DFT results

Compound & Case & Method & Remark & Result \\
\hline
isolated Ta adatom on C40-type TaSi2(10-10) with Si termination & lowest-energy displacement pattern found for the top atoms in the termination's own unit cell & RPBE + transition-state theory with r2SCAN vibrations & the same calculation in r2SCAN missed its lab check on pure metals' adatoms; its lowest form is Ta on Si's site plus Si adatom; a lower path may exist; this form of the face wouldn't be stable in equilibrium & base-10 logarithm of the defect diffusion coefficient (cm²/s) across [010] at 300 °C -19.5; log10 [δ_sD_s (cm³/s)] across [010], 100 °C, stoichiometric compound -57.5; log10 [δ_sD_s (cm³/s)] across [010], 300 °C, stoichiometric compound -40.7; log10 [δ_sD_s (cm³/s)] across [010], 400 °C, stoichiometric compound -36.0 \\
amorphous TiO2 & reaction Ti-O + HF → Ti-F + H-O of one molecule with one Ti-O bond, lowest found in a search over such bonds & r2SCAN+rVV10 & barely checked against measurements; a learned potential made the glass; probably about 0.2 eV too low, to judge by coupled cluster on molecules; the search is unsure in glasses with a metal; the molecule may have easier ways to react; the attacked bond doesn't fully break; the energy may include a settling of the glass & reaction barrier measured from the free molecule and the empty glass -0.21 eV \\
cyclo-CH2CH2CHCHCH_ads at the Co(0001) surface & - & rev-vdW-DF2 & - & adsorbate net charge from Bader charge analysis -0.37 e; work function shift on adsorption at 1 adsorbate per 0.85 nm² -1.01 eV; harmonic ν_max of the adsorbate 3032 cm⁻¹ \\
OH⁻-induced silicon–oxygen bond cleavage in SiF3–OB(OH)3⁻ (a molecular model of borosilicate glass) in aqueous medium & 3 additional explicit water molecules, 1 M etchant, associative mechanism & LC-ωPBE-D3(BJ)/SMD//B3LYP-D4 & this method missed its lab check; continuum solvation is poor at so high a charge & G(reactant complex) − G(separated reactants) at 25 °C 40.3 kJ/mol; Gibbs free energy of the first transition state (Si-O bond formation and H transfer) relative to the separated reactants at 25 °C 55.1 kJ/mol; ΔG of the first intermediate (adduct) vs. separated reactants at 25 °C -37.3 kJ/mol; ΔG_TS2 relative to the free reactants (Si-O bond forming, T = 25 °C) 9.5 kJ/mol; G(INT2, adduct) − G(separated reactants) at 25 °C -1.6 kJ/mol; relative free energy of TS3 (2 H transfers, 25 °C, isolated reactants = 0) 19.7 kJ/mol \\
Si2H6* + F* → SiH3SiH2* + HF* on the Si-terminated IrSi(011) surface (b < a < c) & - & harmonic transition-state theory on r2SCAN+rVV10//rev-vdW-DF2 & the same calculation in rev-vdW-DF2 missed its lab check on barriers; the path may rise further; only an estimate, as no saddle converged & log10 of the forward rate constant in s⁻¹ at 200 °C, per site at unit coverages 8.6; log10 of the forward rate constant in s⁻¹ at 300 °C, per site at unit coverages 9.2; log10 of the forward rate constant in s⁻¹ at 400 °C, per site at unit coverages 9.6 \\
InGaZnO4 (amorphous, quench rate = 3 K/ps) & O atom (bonded to 1 In, 1 Ga and 2 Zn at 1.91 to 2.33 Å), quenched sample no. 1, free of defects & r2SCAN with semicore states & such values missed their lab check; a learned potential made the glass & C_Q(¹⁷O) 3.67 MHz \\
gas-phase dissociative ionization e⁻ + Si(O)Me → SiO⁺ + CH3 + 2 e⁻ & - & r2SCAN-D4//ωB97X-D3(BJ) & not checked against measurements & thermochemical onset at 0 K 12.43 eV \\
bixbyite O3Sc2 & carbon substituting for oxygen, under the most favourable growth conditions for the dopant, Δμ_C = 0 eV and Δμ_O = -5.36 eV relative to the elemental phases & r2SCAN with HSE06 band edges & an unsure finite-size correction; not checked against measurements & defect formation energy of the +4 charge state for EF at the valence band edge -7.00 eV \\